First-principles data

HSE06@PBE gives tetragonal KMgSb (potassium magnesium antimonide) (P4/nmm) (-3% biaxial strain in the (001) plane) a calculated smallest direct gap of 2.157 eV.
r2SCAN meta-GGA predicts that a nanosheet of Ga1 In1 S1 Se1 (+1.2% uniaxial strain in its plane, at right angles to a shortest lattice vector) has a calculated smallest direct gap of 1.706 eV.
HSE06@PBE predicts that a sheet of MoSSe (+3% biaxial strain in its plane) has a calculated smallest direct gap of 1.662 eV.
HSE06 hybrid DFT gives orthorhombic KScSn2O6 (potassium scandium tin oxide) (Amm2) a calculated smallest direct gap of 3.883 eV.
r2SCAN+D3(BJ) predicts that orthorhombic O6 Si2 Sn1 (C222) (+3% uniaxial strain along [010]) has a calculated smallest direct gap of 3.926 eV.
Measurements on MgTiO3 (R-3) find a band gap of 3.7 eV (298 K). GGA-PBEsol gives monoclinic magnesium metatitanate (MgTiO3) (C2/m) a calculated smallest direct gap of 3.936 eV.
HSE06@PBE gives tetragonal PbSnO2 (lead tin oxide) (P4mm) (+2% uniaxial strain along [001], other dimensions held) a calculated smallest direct gap of 2.492 eV.
B3LYP gives trigonal Ge3 S1 Se2 (P-3m1) a calculated smallest direct gap of 0.818 eV.